Sn substituting for In in Ti2Pd2InSb [Fdd2] (1 in 4) was studied in r²SCAN, where its substitution energy equals -0.1 eV.
Y at a substitutional site in alpha-W (1 in 32) was studied in optB88-vdW, where its density of states within about 0.4 eV of the Fermi level equals 0.453 states/eV per atom.
Within HSE12s, the (110) surface of CrCuAl [P4/nmm] (8.3 Å film) is found to have a density of states within about 0.2 eV of the Fermi level of 0.418 states/eV per atom.
Within r²SCAN, a (11-20) slab of Pb₃SnO₆ [R-3] (11.9 Å film) is found to have a surface energy of 0.8 J/m2.
Within PBEsol, a (11-20) slab of ZnWN₂ [P6₃/mmc] (5.8 Å film) (remark: doubtful: the gap is so narrow that the bands may be crossed or inverted) is found to have a computed band gap of 0.0 eV.
A (001) slab of TaNiGe [Pnma] (14.2 Å film) was studied in r2SCAN+rVV10, where its work function equals 4.4 eV.
A (110) slab of Pt₃Ag₂ [I4/mmm] (7.8 Å film) was studied in r2SCAN+D3(BJ)+SOC, where its density of states within about 0.2 eV of the Fermi level equals 0.801 states/eV per atom.
Within r²SCAN, the neutral Se vacancy (site 1 of 2) in TiSn₃S₄Se₄ [C2] (24-atom cell) is found to have a mean outward shift of the defect site's first shell of neighbours of 0.175 Å and a largest shift of a host atom of 0.409 Å.
A Ti-on-Cr substitution in A15 Cr₃Rh (1 in 24) was studied in PBEsol, where its substitution energy equals -0.8 eV.
Within r²SCAN, Cd₂Hg₂SeTe₃ [Pm] is found to have a computed gap between filled and empty levels of 0.000 eV.
Mg₃ZnO₄ [Cm] was studied in r²SCAN, where its lattice constant a equals 11.66 Å, its lattice constant b equals 3.275 Å and its lattice constant c equals 5.655 Å.
Mg5AgZn2 [I4/mcm] was studied in WC, where its density of states within about 0.4 eV of the Fermi level equals 0.299 states/eV per atom.
Within DD-r2SCANH, Si substituting for As in LiFeAs2O7 [C2] (1 in 6) (remark: doubtful) is found to have a computed widest gap near the Fermi level of 1.942 eV.
A Hf-on-Ga substitution in wurtzite GaAs [P6₃mc] (4.17% Hf) was studied in PBEsol (remark: doubtful), where its net spin moment of the cell equals 0.490 μB and its largest spin moment on one atom equals 0.123 μB.
Within r²SCAN, a (101) slab of TlAlPo₂ [I4/mcm] (5.4 Å film) is found to have an electron affinity of 3.4 eV.
Within r²SCAN, the neutral Zn vacancy (next to 6 Hf, 1 In and 4 Zn) in Hf₂Zn₃In [Fmmm] (36-atom cell) is found to have a density of states within about 0.4 eV of the Fermi level of 0.470 states/eV per atom.
Al₃P₂As [Pm] was studied in r²SCAN, where its lattice constant a equals 6.792 Å, its lattice constant b equals 3.921 Å and its lattice constant c equals 9.598 Å.
Within r²SCAN, a Cd-on-Si substitution in epsilon-FeSi-type NiSi (1 in 16) is found to have a substitution energy of 0.4 eV.
Within HSE06, LaInZnSe₃ [P2₁/m] is found to have a formation energy of -1.2 eV/atom.
A (100) slab of Ag₄Al₃ [Immm] (7.6 Å film) was studied in HSE03, where its density of states within about 0.2 eV of the Fermi level equals 0.259 states/eV per atom.
Within PBEsol, CsK₂HSe₂O₈ [Cm] (remark: doubtful: the cell and its end members may not have kept one structure) is found to have an energy of mixing from Cs3HSe2O8 and K3HSe2O8 in the C2/m structure of 8.250 meV/atom.
Within PET-MAD-S 1.6 (machine-learned potential), InAg₆Al [P4/mmm] is found to have a volume of 18 Å³/atom.
Within SOGGA, a Sn-on-Sb substitution in In₂Ga₂As₃Sb [Fmm2] (1 in 4) is found to have a substitution energy of 0.8 eV.
Within r²SCAN, P substituting for Cd in Cu2CdSnTe4 [I-42m] (1 in 4) is found to have a substitution energy of 2.8 eV.
Within HSE06, a (100) slab of LaIr₂Al₂ [P4/nmm] (6.4 Å film) is found to have a computed band gap of 0.0 eV.
Within r²SCAN, Nb5C2 [C2/c] is found to have a shortest distance between two atoms of 2.168 Å.
Within HSE06+D3(BJ), a neutral Cu-on-S antisite in LaCu2Bi2S2O4 [I4/mmm] (33-atom cell) is found to have a density of states within about 0.4 eV of the Fermi level of 0.203 states/eV per atom.
Within LDA, Mg₂AlNb₆C₃ [Cm] is found to have a density of states within about 0.4 eV of the Fermi level of 0.479 states/eV per atom.
Sc5GeSeS4 [C2/m] was studied in PBEsol, where its volume equals 19 Å³/atom.
SrCo₃B₂ [P6/mmm] was studied in PBEsol, where its density of states within about 0.4 eV of the Fermi level equals 0.522 states/eV per atom.
Within N12-SX, a neutral Mg antisite on the In site (site 1 of 2) in MgIn₂HfO₆ [R3] (40-atom cell) is found to have a computed widest gap near the Fermi level of 4.255 eV, a computed gap between filled and empty levels of 0.000 eV, a net spin moment of the cell of 1 μB and a largest spin moment on one atom of 0.155 μB.
Within HISS, a N-on-O substitution (site 2 of 4) in monoclinic LaPO₄ (1 in 16) is found to have a computed gap between filled and empty levels of 3.826 eV, a net spin moment of the cell of 1 μB and a largest spin moment on one atom of 0.576 μB.